Simulation summary

Q: What does r2SCAN give for tetragonal LiTi2As3 (P-4m2)?
A: The density is 5.546 g/cm³, the mean distance to the nearest neighbour is 2.590 Å, the lattice constant a is 3.600 Å, the lattice constant c is 7.564 Å and the mean distance from the Li site to its 8 nearest neighbours is 2.666 Å.

Task: estimate the r2SCAN result for Mg2ScWS3O3 (P1).
Answer: density 4.434 g/cm³, mean distance to the nearest neighbour 2.081 Å, lattice constant a 5.676 Å, lattice constant b 5.763 Å, lattice constant c 6.122 Å and mean distance from O to its 4 nearest neighbours 2.217 Å